Calculated properties

RPBE on rescaled r2SCAN geometries (VASP) gives Ca substituting for Au at the (111) coherent twin boundary in Au (gold) (Fm-3m) (remark: not checked against measurements) an E_seg at the site nearest the fault plane, negative for binding of -0.026 eV and an E_seg at the most stable site near the fault, negative for binding of -0.023 eV. PBEsol on r2SCAN geometries predicts that Cu_Hf at the (0001) I2 stacking fault in Hf (hafnium metal) (P63/mmc) (remark: not checked against measurements) has an E_seg at the site nearest the fault plane, negative for binding of -0.104 eV and an E_seg at the most stable site near the fault, negative for binding of -0.142 eV.